DFT results

Q: What does PBEsol on HSE06 geometries give for the model's 27 Al atoms bonded to five O in the amorphous Al2O3 in a stack of Al2O3 film on a cation-terminated (001) In0.5Ga0.5As substrate (remark: atoms' shifts narrowly missed their lab check; one small model of the interface; the alloy is an ordered stand-in; the frozen core made Al's shifts 12% off in test molecules)?
A: The mean initial-state Al 2p binding energy shift relative to the average in the amorphous Al2O3 interior is 0.02 eV, the lower end of the range of initial-state Al 2p binding energy shifts from the average line inside the amorphous Al2O3 is -0.53 eV and the highest initial-state contribution to the aluminum 2p binding-energy shift relative to the mean line inside the a-Al2O3 is 0.55 eV.

Task: estimate the harmonic transition-state theory on optB88-vdW//rev-vdW-DF2 result for the reaction Ti(CH3CH(CH3)O)* + H* → Ti* + CH3CH(CH3)OH* on Al-terminated γ-TiAl(110) (remark: the same calculation in rev-vdW-DF2 missed its lab check on barriers; the saddle is only one stage's, and another may be higher; DFT didn't follow the whole path).
Answer: log10 of the forward rate coefficient in s⁻¹ per surface site at 200 °C, for unit coverages of the reactants -11.9, log10 of the forward rate coefficient in s⁻¹ per surface site at 300 °C, for unit coverages of the reactants -7.4, log10 of the forward rate coefficient in s⁻¹ per surface site at 400 °C, for unit coverages of the reactants -4.2 and log10 of the backward rate constant in site⁻¹ s⁻¹ at 300 °C and unit coverages 9.8

Task: estimate the B2GP-PLYP-D3(BJ)//ωB97X-D3(BJ) result for the gas-phase dissociative electron attachment e⁻ + GaCl2(SMe) → GaCl2 + SMe⁻ (remark: not checked against measurements).
Answer: thermodynamic threshold (T = 0 K) 1.56 eV

Q: What does RPBE ΔSCF on r2SCAN+rVV10 geometries give for an O atom (bonded to C and Hf, and to Ti of the surface; one of 4 alike) of intact adsorbed Hf(OMe)4 on clean (100) surface of TiN (θ = 0.86 nm⁻²) (remark: not checked against measurements; the hole is probably overscreened in this small cell)?
A: The core-level O 1s binding-energy shift (relative to O bonded to C and Hf in gaseous Hf(OMe)4, after adding the adsorbate-free surface's work function) is -1.77 eV.

Q: What does PBEsol ΔSCF on HSE06 geometries give for a Hf atom (bonded to 6 O at 2.00 to 2.32 Å; 0.0 Å from the defect's centre; 2.0 Å into the amorphous HfO2 from the interface) at a regular Hf atom (as a self-trapping site) (charge -2; 2.0 Å into the amorphous HfO2 from the interface) in a stack of non-crystalline HfO2 layer over a non-crystalline SiO2 underlayer (remark: atoms' shifts narrowly missed their lab check; one small model of the interface; includes a wider rearrangement of the stack; the frozen core made Hf's shifts 21% too large in test molecules)?
A: The Hf 4f BE shift (reference: mean peak position inside the amorphous HfO2, defect absent) is -1.55 eV, the initial-state contribution to the Hf 4f core-level shift relative to the mean line position inside defect-free amorphous HfO2 is -0.96 eV and the Hf 4f binding energy shift arising from final-state effects, relative to the average line inside the amorphous HfO2 in the absence of the defect is -0.59 eV.

Q: What does r2SCAN+rVV10 give for tetragonal (P42/nmc) Hf0.5Zr0.5O2 with Sc on 18.8% of the cation sites and compensating vacancies on 4.69% of the O sites (stress-free, one quasi-random Hf13Zr13Sc6O61 cell) (remark: the tetragonal cell is distorted, and is tetragonal only on average; nearer to cubic than to tetragonal)?
A: The effective coordination number of O is 3.6 and the mean bond distance of O to its bonded neighbours is 2.148 angstrom.

Task: estimate the r2SCAN with semicore states result for an O atom (bonded to 1 Ga and 2 Zn at 1.86 to 1.96 Å) in amorphous phase of In-Ga-Zn-O with 1:3:6 cation stoichiometry (quenched, defect-free, sample ID 4) (remark: such values missed their lab check; a learned potential made the glass).
Answer: NQCC C_Q for ¹⁷O 4.08 MHz

Q: What does r2SCAN-D4/SMD//B3LYP-D4 give for H2O + Si(OSiH3)3(OP(O)(OH)2) → Si(OH)(OSiH3)2(OP(O)(OH)2) + SiH3(OH) (in aqueous solution) (undissociated solutes at 1 mol L⁻¹ in pure water, no explicit solvent molecules) (remark: checked against only a few measurements)?
A: The ΔG_rxn at 25 °C is 0.5 kJ mol⁻¹.